Simulation summary

Task: estimate the r²SCAN result for B on Ga's site at the perfect basal screw dislocation in GaN in P63mc (Burgers vector 1/3⟨11-20⟩, line along ⟨11-20⟩, core structure: shuffle set, in the middle of a six-membered ring, one defect per 12.7 Å of line).
Answer: d$_{min}$(B–X) in bulk, X = any neighboring atom, charge state 0 1.66 Å, Lowdin charge of B, bulk defect in charge state 0 0.41 e and defect-induced volume change upon relaxation in the bulk, charge 0 -13.2 Å^3

Q: What does r²SCAN give for C-site B impurity at the 90-degree Shockley partial dislocation in C in Fd$\bar{3}$m (Burgers vector 1/6⟨112⟩, line along ⟨110⟩, glide plane (111), core structure: glide set, with the double-period reconstruction, one defect per 10.1 Å of line)?
A: The d$_{min}$(B–X) in bulk, X = any neighboring atom, charge state -1 is 1.58 Å and the Lowdin charge of B, bulk defect in charge state -1 is -0.03 e.

Task: estimate the r²SCAN result for B on Si's site at the Frank partial of interstitial type in Si in Fd-3m (Burgers vector 1/3⟨111⟩, line along ⟨110⟩, fault plane (111), core structure: 5/7 ring, with every atom fourfold, one defect per 15.4 Å of line).
Answer: shortest interatomic distance to B at the core in charge state -1 1.98 Å, Löwdin charge on B at the dislocation core in charge state -1 -0.84 e, core-centre distance of the minimum-energy site, charge -1 3.1 Å and excess Voronoi cell volume in the defect-free core at its preferred segregation site (charge state -1) -11.9 %

Q: What does PBEsol give for B_i at the 1/2⟨110⟩ 60° dislocation in Ir in Fm$\bar{3}$m (1/2⟨110⟩(111) slip system, dislocation line along ⟨110⟩, one defect every 8.1 Å along the dislocation)?
A: The shortest interatomic distance to B in the bulk crystal is 2.05 Å and the Lowdin charge of B, bulk is -0.85 e.

Q: What does PBEsol give for B_i at the pure screw dislocation, b = (1/2)⟨111⟩, in Ta in Im$\bar{3}$m (b = 1/2⟨111⟩, ξ ∥ ⟨111⟩, defect repeated periodically every 8.5 Å along the line)?
A: The shortest interatomic distance to B at the core is 2.26 Å, the Löwdin charge on B at the dislocation core is -0.82 e, the core-centre distance of the minimum-energy site is 1.7 Å and the ΔV/V (Voronoi) of its most favorable site in the clean core is 1.8 %.

Q: What does r²SCAN give for B replacing Ge at the 90° Lomer dislocation in Ge in Fd$\bar{3}$m (Burgers vector 1/2⟨110⟩, line along ⟨110⟩, glide plane (001), core structure: 5/7 ring, one defect per 16.1 Å of line) (remark: the crystal between the cell's cores is strongly sheared)?
A: The d$_{min}$(B–X) in bulk, X = any neighboring atom, charge state -1 is 2.15 Å and the Lowdin charge of B, bulk defect in charge state -1 is -0.58 e.

Task: estimate the r²SCAN result for B_C at the (110) APB in SiC in F$\bar{4}$3m (after a lateral shift from the ideal structure, charge state -1).
Answer: distance between boron and its closest atom, for B on the site nearest the fault plane 1.676 Å and distance between B and its closest neighboring atom, far from the fault 1.905 Å